r²SCAN+U run on Ca₀.₁₂₅Y₀.₈₇₅VO₃ (space group Pnma), substitutionally disordered alloy finished: mean nearest neighbour distances (Ca–O) = 2.49 Å, mean nearest neighbour distances (Y–O) = 2.42 Å